According to r2SCAN, SrZn5Ga7 [Imm2] has an unscreened Drude plasma frequency ħω_p of 6.50 eV, a lowest bare plasma energy over all polarisations of 6.24 eV, a ħω of the lowest plasmon of 12.96 eV, a plasmonic FOM (−Re ε/Im ε) at 633 nm of 1.1, a solar energy absorption of an opaque layer of 17 % and a daylight transmission at 10 nm thickness of 11 %.
According to r2SCAN, hexagonal Th₆TcPb₂ [P6̄2m] has a nearest-neighbour bond length d(Th–Tc) of 2.91 Å and a nearest-neighbour bond length d(Th–Pb) of 3.35 Å.
At the r2SCAN+U+rVV10 level, monoclinic KZnVCl₆ [C2/c] shows a calculated lowest direct bandgap of 1.59 eV.
According to r2SCAN, triclinic AgAl₃ [P1̄] has an average Ag Bader charge of -0.94 e and an average Al Bader charge of 0.31 e.